Crystal & Space group & Case & Functional & Result & experimental value \\
\hline
B2 CoFe & - & - & DFT (PBEsol) & DOS within ~0.2 eV of E$_F$ 0.760 states/eV per atom; avg. Fermi velocity v$_F$ 3.703 10⁵ m/s; spin polarization near the Fermi level -59.31 %; maximum atom-resolved spin moment 2.714 μ_B & ordered moment 2.9 μB (for Fe, ordered alloy, neutron diffraction and magnetometer) \\
W3Pd3SiGe2 & P-6 & - & DFT (PBEsol) & DOS within ~0.4 eV of E$_F$ 0.614 states/eV per atom & - \\
Sc2AlN3 & I4/mmm & (001) surface, 6.5 Å film & PW91 & CBM depth below vacuum 2.26 eV & - \\
Mg2CdO3 & P-3m1 & N substituting for O (next to 3 Cd and 3 Mg), 1 in 12 & r2SCAN meta-GGA & substitution energy E$_{sub}$ 5.37 eV & - \\